Simulation summary

rhombohedral GeTe, gadolinium substitutional on germanium by r2SCAN+rVV10 with HSE06 band edges (remark: 4f levels left out) => (0/+) level relative to the valence band maximum 0.72 eV, donor ionization energy (0/+) 0.00 eV
SnZn2SiP4 (I-4), substitutional O on the P site (O_P), in the growth environment that most promotes this defect by r2SCAN with HSE06 band edges (remark: further charges may be stable) => defect formation energy E^f for a mid-gap Fermi level 2.31 eV
TaNiGa (F-43m), (100) surface, ending in Ni over TaGa, from the bulk band edges by HSE06 => ionization energy 4.81 eV
orthorhombic cesium sulphate, substitutional Ca on the Cs site (Ca_Cs), multiplicity 4, Wyckoff letter c, fractional position 0.33, 0.25, 0.91 by r2SCAN with HSE06 band edges (remark: further charges may be stable) => ZPL for capture of a valence-band hole (initial charge state 0) 5.22 eV, lattice reorganization energy λ (h⁺ capture, initial q = 0) 3.86 eV, mean phonon energy E_ph for capture of a hole by the 0 charge state 46 meV, lower bound on the HR factor for hole capture at charge 0 84.3, classical barrier ΔE_b for non-radiative hole capture in the 0 charge state 0.12 eV, photoluminescence peak energy for radiative recombination of a valence-band hole with the defect in charge state 0 1.35 eV
CdZn3S4 (P-43m), N on S's site by r2SCAN with HSE06 band edges (remark: further charges may be stable) => photoluminescence linewidth at 300 K for recombination of a conduction-band electron with the defect in charge state 0 0.38 eV
CaS3O10 (P2_1/c), substitutional N on the O site (N_O), reduced coordinates (0.18, 0.65, 0.35), position 4e by r2SCAN with HSE06 band edges => E_ZPL (electron capture, initial charge 0) 4.98 eV, Franck-Condon shift d_FC for capture of an electron by a center of charge 0 1.48 eV, average phonon energy ⟨ħω⟩ for electron trapping at a defect of charge 0 91 meV, lower bound on the Huang–Rhys factor S for electron capture in charge state 0 16.2, classical NMP barrier (e⁻ capture, initial charge state 0) 2.08 eV, emission peak energy for radiative electron capture in charge state 0 3.51 eV
La3Ni2Rh2Ge4 (Immm), configurationally random alloy by r2SCAN => mixing enthalpy 12.0 meV/atom, solid-solution interaction parameter W 0.132 eV per shared site, density 7.80 g/cm³, relative volume deviation from Vegard's law 0.2 %
As2SeS2 (R-3m) by r2SCAN+rVV10 => layer thickness d (between outermost atomic centres) 6.27 angstrom, strain ε of the layer when freed from the bulk -0.2 %, stacking period per layer in the parent crystal 9.15 angstrom, shortest interlayer contact distance d_min 3.59 angstrom
KB5O7(OH)2·H2O (P21/c), (001) surface, ending in H over O (out of B2O), O2H (out of O3H), half a plane of O, O (out of O3H), B, B (out of BO), 2 B and O, from the bulk band edges by HSE06 => ionization energy 9.24 eV
Ba2Y0.5Tm0.5RuO6 (Fm-3m), random alloy by r2SCAN => mean nearest-neighbour Y–O distance 2.22 angstrom, mean nearest-neighbour Tm–O distance 2.19 angstrom
Fe2Bi5O12 (C2/m) by r2SCAN => absolute local spin moment on Fe including SOC 3.41 Bohr magnetons
BaGaBO3F2 (P6_3/m), substitutional Mg on the Ga site (Mg_Ga) by DD-RSH-CAM (remark: further charges may be stable) => acceptor ionization energy (−/0) 2.93 eV, (−/0) level's depth below the conduction band minimum 6.75 eV
α-aluminum(III) oxide, Mg-Mg pair (Mg_Al–Mg_Al) by PBE0 (remark: the host may rearrange around Mg_Al–Mg_Al(+2)) => (+/2+) level relative to the valence band maximum 0.40 eV
cubic rubidium nickel trifluoride (Pm-3m), (110) surface, terminated by a half layer of F, with RbNiF beneath, from the bulk band edges by HSE06 => electron affinity 2.76 eV
CH3CoNa3O7P2 (P2_1/m), (110) surface, terminated by HO (out of NaHO2), with Co beneath and, on the other side, H-terminated, with NaO (out of NaHO2) and O beneath by r2SCAN+rVV10 => mean specific surface energy 0.50 J m⁻², unoccupied surface-state depth (E_c − E_ss) 0.21 eV, half the trace of the mean surface stress tensor (tensile positive) 0.5 N/m
NbInBaO5 (C2/c), (110) surface, O-terminated, with Ba beneath, from the bulk band edges by r2SCAN => electron affinity 2.47 eV
RbSb2 (C2/m), (20-1) surface, ending in Rb over Sb, from the bulk band edges by HSE06 => ionization energy 2.95 eV
ScGaB2O6 (R-3), (01-12) surface, BO-terminated, with 2 O beneath, from the bulk band edges by HSE06 => ionization energy 9.35 eV
GeSi3 (P-4m2), H interstitial (H_i) by r2SCAN with HSE06 band edges => (−/+) level relative to the valence band maximum 0.58 eV, (−/+) level's depth below the conduction band minimum 0.35 eV
Mg3Pd4Ga (I4/mmm), (114) surface, ending in Mg3Pd4Ga over Mg3Pd4Ga by r2SCAN => work function 4.27 eV
Fe2Te (P-3m1) by r2SCAN+rVV10 => saturation magnetization 1.18 T, spin polarization at the Fermi level -21 %
TaRhSr4O8 (Cmmm), substitutional Li on the Sr site (Li_Sr), Wyckoff position 4j (0, 0.15, 0.5) by r2SCAN with HSE06 band edges (remark: further charges may be stable) => unpaired-spin count for q = 0 1, unpaired-spin count for q = -1 0.00
sphalerite zinc telluride, N-H pair (N_Te–H_i) by HSE06 => binding energy E_b for Fermi energy at the valence band edge (> 0 is attractive) 2.30 eV, binding energy E_b for Fermi energy at mid-gap (> 0 is attractive) 2.30 eV, binding energy E_b for neutral defects (> 0 is attractive) 3.90 eV
bixbyite In2O3 (Ia-3), vacancy of In next to interstitial F by PBE0 (remark: v_In–F_i(-2) can rearrange into a lower defect; the host may rearrange around v_In–F_i(-2); v_In–F_i(-4) may not be converged; v_In–F_i can rearrange into a lower defect; at or just beyond a band edge in HSE06) => (4−/2−) level relative to the valence band maximum 3.06 eV, (4−/2−) level's depth below the conduction band minimum 0.24 eV